We ran r2SCAN on an O vacancy plus 2 extra H atoms near the interface between (001)-oriented bixbyite In2O3 and an amorphous Al2O3 overlayer (0.1 Å into the a-Al2O3 from interface 1) (remark: one site in one model; includes a wider rearrangement of the stack; not checked against measurements) and found that its E_B (positive = exothermic binding) from 2 atomic H, same charge +1 on both sides of the reaction is 2.25 eV and its E_B (positive = exothermic binding) from 2 atomic H, same charge 0 on both sides of the reaction is 3.63 eV.

We ran HISS on O vacancy with 2 added H atoms near the amorphous Al2O3/amorphous In3GaZn2O8 interface (0.4 Å into the a-Al2O3 from interface 1) (remark: one site in one model; a lower structure may be missing; the passivant doesn't stay bonded at the defect; not checked against measurements) and found that its energy required to remove 2 H as free atoms, with E_F at the VBM of amorphous In3GaZn2O8 is 10.84 eV, its binding energy against dissociation into 2 free H atoms (positive = bound), at E_F = E_V + E_g/2 of amorphous In3GaZn2O8 is 7.65 eV and its E_bind(2 H) referenced to free atoms, positive for binding, at E_F = E_C of a-In3GaZn2O8 is 4.46 eV.

When O vacancy with 2 added H atoms near the amorphous HfO2/amorphous InGaZn4O7 interface (0.6 Å into the a-InGaZn4O7 from interface 1) is calculated with HSE06 (remark: one site in one model; not checked against measurements), the E_B (positive = exothermic binding) from 2 atomic H, same charge +1 on both sides of the reaction is 3.84 eV and the E_B (positive = exothermic binding) from 2 atomic H, same charge 0 on both sides of the reaction is 4.56 eV.

When an O vacancy with added 2 H near the interface of amorphous HfO2 on amorphous InGa3Zn2O8 (2.5 Å into the amorphous InGa3Zn2O8 from interface 1) is calculated with r2SCAN (remark: one site in one model; includes a wider rearrangement of the stack; a lower structure may be missing; the passivant doesn't stay bonded at the defect; not checked against measurements), the energy required to remove 2 H as free atoms, with E_F at the VBM of amorphous InGa3Zn2O8 is 9.71 eV, the binding energy against dissociation into 2 free H atoms (positive = bound), at E_F = E_V + E_g/2 of amorphous InGa3Zn2O8 is 8.00 eV and the E_bind(2 H) referenced to free atoms, positive for binding, at E_F = E_C of a-InGa3Zn2O8 is 6.29 eV.

We ran HISS on O vacancy with 2 added H atoms near the amorphous HfO2/amorphous InGaZnO4 interface (5.7 Å into the a-HfO2 from interface 1) (remark: one site in one model; a lower structure may be missing; the passivant doesn't stay bonded at the defect; includes a wider rearrangement of the stack; not checked against measurements) and found that its energy required to remove 2 H as free atoms, with E_F at the VBM of amorphous InGaZnO4 is 12.64 eV, its binding energy against dissociation into 2 free H atoms (positive = bound), at E_F = E_V + E_g/2 of amorphous InGaZnO4 is 9.08 eV and its E_bind(2 H) referenced to free atoms, positive for binding, at E_F = E_C of a-InGaZnO4 is 5.53 eV.

When V_O + 2 H near the amorphous SiO2/amorphous InGaZnO4 interface, model 2 (0.5 Å into the a-InGaZnO4 from interface 1) is calculated with HSE06 (remark: one site in one model; includes a wider rearrangement of the stack; a lower structure may be missing; not checked against measurements), the E_B (positive = exothermic binding) from 2 atomic H, same charge +2 on both sides of the reaction is 5.84 eV and the E_bind(2 H) referenced to free atoms, positive for binding, at E_F = E_C of a-InGaZnO4 is 5.84 eV.

When an O vacancy with added 2 H near the interface of amorphous Al2O3 on amorphous InGaZn4O7 (0.2 Å into the amorphous Al2O3 from interface 1) is calculated with HISS (remark: one site in one model; its depth differs with its charge; not checked against measurements), the E_bind(2 H) referenced to free atoms, positive for binding, at E_F = E_C of a-InGaZn4O7 is 5.49 eV.

When O vacancy with 2 added H atoms near the amorphous Al2O3/amorphous InGa3Zn2O8 interface (2.6 Å into the a-InGa3Zn2O8 from interface 1) is calculated with HSE06 (remark: one site in one model; includes a wider rearrangement of the stack; a lower structure may be missing; the passivant doesn't stay bonded at the defect; an unsure charge correction; its depth differs with its charge; not checked against measurements), the energy required to remove 2 H as free atoms, with E_F at the VBM of amorphous InGa3Zn2O8 is 10.75 eV and the binding energy against dissociation into 2 free H atoms (positive = bound), at E_F = E_V + E_g/2 of amorphous InGa3Zn2O8 is 7.89 eV.

When O vacancy with 2 added H atoms near the amorphous HfO2/amorphous In2O3 interface (5.4 Å into the a-HfO2 from interface 1) is calculated with r2SCAN (remark: one site in one model; a nearby site is lower; a lower state of another sort isn't counted; a lower structure may be missing; not checked against measurements), the E_B (positive = exothermic binding) from 2 atomic H, same charge +2 on both sides of the reaction is 5.19 eV.

When O vacancy with 2 added H atoms near the amorphous Al2O3/amorphous InGaZnO4 interface (1.6 Å into the a-InGaZnO4 from interface 2) is calculated with HISS (remark: one site in one model; includes a wider rearrangement of the stack; a lower structure may be missing; the passivant doesn't stay bonded at the defect; a nearby site is lower; a lower state of another sort isn't counted; an unsure charge correction; not checked against measurements), the energy required to remove 2 H as free atoms, with E_F at the VBM of amorphous InGaZnO4 is 10.98 eV and the binding energy against dissociation into 2 free H atoms (positive = bound), at E_F = E_V + E_g/2 of amorphous InGaZnO4 is 7.42 eV.

We ran r2SCAN on O vacancy with 2 added H atoms near the monoclinic HfO2(001)/amorphous SiO2 interface (distance to interface 1 = 1.5 Å, in m-HfO2) (remark: one site in one model; not checked against measurements) and found that its E_B (positive = exothermic binding) from 2 atomic H, same charge +2 on both sides of the reaction is 6.22 eV, its E_B (positive = exothermic binding) from 2 atomic H, same charge +1 on both sides of the reaction is 4.92 eV, its E_B (positive = exothermic binding) from 2 atomic H, same charge 0 on both sides of the reaction is 6.21 eV, its E_B (positive = exothermic binding) from 2 atomic H, same charge -1 on both sides of the reaction is 6.49 eV, its E_B (positive = exothermic binding) from 2 atomic H, same charge -2 on both sides of the reaction is 6.85 eV and its binding energy (positive if bound) relative to 2 free H atoms (Fermi level at mid-gap of monoclinic HfO2) is 6.22 eV.

We ran HISS on O vacancy with 2 added H atoms near the amorphous Al2O3/amorphous SiO2 interface (1.2 Å into the a-Al2O3 from interface 1) (remark: one site in one model; a nearby site is lower; a lower state of another sort isn't counted; not checked against measurements) and found that its E_B (positive = exothermic binding) from 2 atomic H, same charge 0 on both sides of the reaction is 5.77 eV and its E_bind(2 H) referenced to free atoms, positive for binding, at E_F = E_C of a-Al2O3 is 5.77 eV.